[transition-state theory on optB88-vdW//r2SCAN+rVV10] amorphous Al2O3 film surface with an areal OH density of 7.2/nm², MoCl5 adsorbed on a full inhibitor layer of 1,2,4-triazole (bound by triazole + OH* → C2H2N3* + H2O; 2.7 per nm²), 1.11 nm² cell (remark: not checked against measurements; one patch of a glass that a learned potential made; the slab has a lower form; with estimated vibrations): Arrhenius activation energy of molecular desorption at 400 °C = 1.75 eV, base-10 logarithm of the rate constant for desorption of the intact molecule in s⁻¹ at 250 °C = 0.9, base-10 logarithm of the rate constant for desorption of the intact molecule in s⁻¹ at 400 °C = 4.7, base-10 logarithm of the rate constant for desorption of the intact molecule in s⁻¹ at 550 °C = 7.1
[GGA-PBEsol] tetragonal P42/nmc phase of HfO2 with Mo substituting on 6.25% of the cation sublattice, charge-balanced by vacancies on 3.12% of the cation sites, stress-free, one quasi-random Hf29Mo2O64 cell (remark: the same calculation in r2SCAN+rVV10 missed its lab check; the tetragonal cell is distorted, and is tetragonal only on average): relative energy (polar Pca2_1 phase = 0) = 25.9 meV per formula unit
[optB88-vdW//rev-vdW-DF2] SiFI3 on the Si-terminated (111) surface of C54-phase TiSi2 (remark: the same calculation in rev-vdW-DF2 missed its lab check on binding energies): adsorption Gibbs free energy ΔG_ads(T, p) at T = 200 °C and p = 10 Pa, harmonic approximation = 0.60 eV, adsorption Gibbs free energy ΔG_ads(T, p) at T = 300 °C and p = 10 Pa, harmonic approximation = 0.86 eV, adsorption Gibbs free energy ΔG_ads(T, p) at T = 400 °C and p = 10 Pa, harmonic approximation = 1.13 eV
[rev-vdW-DF2] adlayer of Me-amd on Si-terminated NiSi2(111), 1.54 nm² cell, Me-amd: N,N'-dimethylacetamidinate: work function at an adsorbate density of 2.6 nm⁻² = 2.03 eV, adsorbate Bader charge, averaged over the adlayer, at 2.6 adsorbates/nm² = -0.92 e, work function at an adsorbate density of 3.3 nm⁻² = 1.78 eV, adsorbate Bader charge, averaged over the adlayer, at 3.3 adsorbates/nm² = -0.93 e, work function at an adsorbate density of 3.9 nm⁻² = 1.72 eV, adsorbate Bader charge, averaged over the adlayer, at 3.9 adsorbates/nm² = -0.94 e
[r2SCAN+rVV10] β-Si3N4(0001) with 6.0 OH and 6.0 NH per nm², 3-hexyne adsorbed, 1.50 nm² cell (remark: not checked against measurements; the slab has a lower form): molecular ΔE_ads (negative for binding) = -0.65 eV
[transition-state theory on r2SCAN+rVV10] amorphous TiO2 with 4.1 OH per nm², reaction O-[C3H9Si]* + MoO2Cl2 → O-MoOCl2(O[C3H9Si])* at a full inhibitor layer of (dimethylamino)trimethylsilane (bound by SiMe3(NMe2) + H* → SiC3H9* + C2H7N; 3.4 per nm²), less one molecule per cell,, 1.46 nm² cell, gas at 10 Pa (remark: not checked against measurements; one patch of a glass that a learned potential made; with estimated vibrations): log10(A / s⁻¹) for the reaction from the adsorbed state at 400 °C = 13.2, log10(k/s⁻¹) from the adsorbed state at 400 °C = 1.1
[PBEsol on r2SCAN geometries] Pb in Fm-3m, inclusion of four hexagonally stacked layers on (111), both faces together (remark: not checked against measurements): planar fault energy = 99.8 mJ/m²
[r2SCAN+rVV10] TiCl4 adsorbed on zinc-blende ZnS(110), with one H2S for each top Zn, a third of them split into SH and H, coverage 0.82 per nm², intact: Bader charge on the adsorbate (net, positive for electron loss) = -0.17 e, adsorption-induced vacuum level shift = 0.72 eV
[scalar-relativistic LDA] iodine–thallium neutral-atom pair in isolation, lowest electronic state found, spin-unrestricted (remark: unlike r2SCAN's): excess of α over β electrons at an interatomic distance of 0.45 Å = 2, excess of α over β electrons at an interatomic distance of 0.8 Å = 2
[rev-vdW-DF2] vanadium on Zr's site in free-standing monolayer 1T-ZrS2 (remark: not checked against measurements): formation energy when neutral (from bcc V and hcp Zr) = 2.93 eV
[HSE] oxygen vacancy (V_O) in amorphous indium gallium zinc oxide with In:Ga:Zn = 2:1:2 (remark: a learned potential made the glass; not checked against measurements): inter-site standard deviation of the lowest single-step vacancy migration energy, charge +2 = 0.29 eV
[transition-state theory on r2SCAN+rVV10] amorphous Si40O70 cell representing SiOₓ at x = 1.75, reaction Si-O + NH3 → Si-NH2 + H-O of one molecule with one Si-O bond, at one 1.63 Å bond picked as typical, with the attacked Si bonded to 3 O and 1 Si, and the leaving O to 2 Si at an angle of 144° to the bond (remark: not checked against measurements; the glass is a bond-switching model; no tunnelling or back reaction): log10(A/s⁻¹) at 900 °C (ZPE term included in A) = 11.1